Simulation summary

| compound | case | method | remark | result |
|---|---|---|---|---|
| H_i in an m-ZrO2(010) stack between TiN(001) electrodes with 5.5 O/nm² in excess | in monoclinic ZrO2, 4.5 Å from the outermost electrode plane at interface 1, 9.2×10¹³ cm⁻² | HSE | one site in one model; only one void was searched; not checked against measurements | formation energy at the electrode's Fermi level (against H2 molecules) 0.39 eV |
| interstitial Cl in a stack of amorphous Al2O3 between Mo(110) electrodes | 2.6 Å from the electrode's outer plane at interface 1, 8.9×10¹³ per cm² | GGA-PBEsol | one site in one model; not checked against measurements | formation energy at the electrode's Fermi level (against Cl2 molecules) -1.85 eV |
| O site occupied by F in a stack of amorphous Ta2O5 between two TiN(001) contacts | site coordinated to 2 Ta and 1 Ti, 2.0 Å from the electrode's surface plane at interface 1, 8.6×10¹³ cm⁻² | r²SCAN | one site in one model; includes another atom's leaving its site; includes a wider rearrangement of the stack; not checked against measurements | formation energy at the electrode's Fermi level (against F2 molecules and O2 molecules) 0.75 eV |
| V_O defect in a stack of m-HfO2(010) sandwiched between TiN(001) electrodes, with added O at an areal density of 3.7 nm⁻² | distance to the outermost electrode plane 4.3 Å, interface 2, in HfO2 (monoclinic), coordination 4 Hf, sheet density 9.4×10¹³ cm⁻² | r²SCAN | one site in one model; includes a wider rearrangement of the stack; not checked against measurements | formation energy at the electrode's Fermi level (against O2 molecules) 5.37 eV; scavenging energy to move this site's O into the electrode (negative if favourable) (on an inner site of the electrode's N, which is pushed towards the interface or into it) 6.29 eV; scavenging energy to move this site's O into the electrode (negative if favourable) (in a vacancy of N that the electrode already has) 1.02 eV; energy to move this site's O to the nearer interface (negative if favourable) 3.01 eV |
| O site occupied by N in a stack of amorphous SiO2 between two Ru(0001) contacts with an extra 1.1 O per nm² | distance to the outermost electrode plane 9.7 Å, interface 1, in am-SiO2, coordination 2 Si, sheet density 10.5×10¹³ cm⁻² | HSE | one site in one model; includes a wider rearrangement of the stack; a lone defect's would differ; includes a false magnetism of the electrode; far spins add noise; not checked against measurements | formation energy at the electrode's Fermi level (against N2 molecules and O2 molecules) 4.97 eV |
| one H atom replacing O in a W(110)/m-HfO2(010)/W(110) heterostructure enriched in O by 5.6 atoms/nm² | site coordinated to 2 Hf and 2 W, 1.8 Å from the electrode's surface plane at interface 1, 9.4×10¹³ cm⁻² | GGA-PBEsol | one site in one model; includes a wider rearrangement of the stack; not checked against measurements | formation energy at the electrode's Fermi level (against H2 molecules and O2 molecules) 3.84 eV |
| Al_Hf in the TaN(001)/m-HfO2(001)/TaN(001) stack | distance to the outermost electrode plane 8.8 Å, interface 2, in HfO2 (monoclinic), coordination 7 O, sheet density 7.5×10¹³ cm⁻² | HSE | one site in one model; far spins add noise; a hybrid's energy for a metal is a doubtful reference; not checked against measurements | formation energy at the electrode's Fermi level (against fcc Al and hcp Hf) 1.46 eV |
| H on O's site in a stack of monoclinic HfO2(001) between Ti3AlC(001) electrodes | 8.7 Å from the electrode's outer plane at interface 1, in the monoclinic HfO2, at a site bonded to 3 Hf, 7.5×10¹³ per cm² | r²SCAN | one site in one model; far spins add noise; not checked against measurements | formation energy at the electrode's Fermi level (against H2 molecules and O2 molecules) 5.94 eV |
| oxygen vacancy in an O-rich Mo(110)/a-SiO2/Mo(110) stack (1.8 additional O per nm²) | distance to the outermost electrode plane 5.6 Å, interface 1, in am-SiO2, coordination 2 Si, sheet density 8.9×10¹³ cm⁻² | r²SCAN | one site in one model; includes a wider rearrangement of the stack; not checked against measurements | formation energy at the electrode's Fermi level (against O2 molecules) 5.71 eV; scavenging energy to move this site's O into the electrode (negative if favourable) (between the electrode's inner atoms) 4.74 eV; energy to move this site's O to the nearer interface (negative if favourable) 1.58 eV |
| O interstitial in a stack of monoclinic HfO2(010) between two Mo(110) electrodes | embedded 3.4 Å in the electrode at interface 1, 9.4×10¹³ cm⁻² | LAK | one site in one model; not checked against measurements | formation energy at the electrode's Fermi level (against O2 molecules) -0.61 eV |
| N on O's site in a stack of orthorhombic Hf0.5Zr0.5O2 between W(001) electrodes | 9.0 Å from the electrode's outer plane at interface 2, in the orthorhombic Hf0.5Zr0.5O2, at a site bonded to 1 Hf + 2 Zr, 7.5×10¹³ per cm² | HSE | one site in one model; includes a wider rearrangement of the stack; not checked against measurements | formation energy at the electrode's Fermi level (against N2 molecules and O2 molecules) 3.47 eV |
| H interstitial in a metal–insulator–metal stack of amorphous ZrO2 with Pt(111) electrodes | 2.2 Å from the outermost atomic plane of the electrode at interface 1, 9.9×10¹³ cm⁻² | r²SCAN | one site in one model; includes a wider rearrangement of the stack; not checked against measurements | formation energy at the electrode's Fermi level (against H2 molecules) -0.52 eV |
| oxygen vacancy in TaN(001)/a-Al2O3/TaN(001) stack (+4.8 O/nm²) | site coordinated to 1 Al and 1 Ta, 2.0 Å from the electrode's surface plane at interface 2, 8.0×10¹³ cm⁻² | r²SCAN | one site in one model; only metastable here; includes a wider rearrangement of the stack; not checked against measurements | formation energy at the electrode's Fermi level (against O2 molecules) 6.07 eV; scavenging energy to move this site's O into the electrode (negative if favourable) (between the electrode's inner atoms) 5.08 eV; energy to move this site's O to the nearer interface (negative if favourable) 2.84 eV |
| a Ti vacancy in a stack of orthorhombic Hf0.5Zr0.5O2 between TiN(111) electrodes with 5.6 more O per nm² | in the electrode's outer plane at interface 1, at a site bonded to 3 N + 3 O, 6.3×10¹³ per cm² | LAK | one site in one model; not checked against measurements | formation energy at the electrode's Fermi level (against hcp Ti) 0.62 eV |
| O vacancy in a sandwich of amorphous Al2O3 between TiN(001) electrodes | site coordinated to 3 Al and 1 Ti, 2.2 Å from the electrode's surface plane at interface 1, 8.6×10¹³ cm⁻² | LAK | one site in one model; includes a wider rearrangement of the stack; not checked against measurements | formation energy at the electrode's Fermi level (against O2 molecules) 6.69 eV; scavenging energy to move this site's O into the electrode (negative if favourable) (on an inner site of the electrode's N, which is pushed towards the interface or into it) 7.27 eV; scavenging energy to move this site's O into the electrode (negative if favourable) (in a vacancy of N that the electrode already has) 2.20 eV; energy to move this site's O to the nearer interface (negative if favourable) 1.53 eV |
| O-vacancy defect in a sandwich of Ru(0001), amorphous Al2O3 and Ru(0001) | distance to the outermost electrode plane 9.4 Å, interface 1, in am-Al2O3, coordination 4 Al, sheet density 10.5×10¹³ cm⁻² | HSE | one site in one model; includes a wider rearrangement of the stack; a lone defect's would differ; run without spin; not checked against measurements | formation energy at the electrode's Fermi level (against O2 molecules) 3.56 eV; scavenging energy to move this site's O into the electrode (negative if favourable) (between the electrode's inner atoms) 4.66 eV; energy to move this site's O to the nearer interface (negative if favourable) 0.53 eV |